r2SCAN on HSE06 geometries gives Ti on the Si site adjacent to S on the C site in 4H-carborundum (4H polytype, charge +1, spin 1/2, on the quasi-cubic site of C and the quasi-cubic site of Si, about Cs symmetry, nucleus: Si with 3 C at 1.84 to 1.85 Å and 1 S at 2.17 Å, 3.78 Å from the atom with the most spin, mean of 2 alike) (remark: not fully relaxed) an integrated spin magnetization in the atom's Voronoi volume of 0.015 electrons.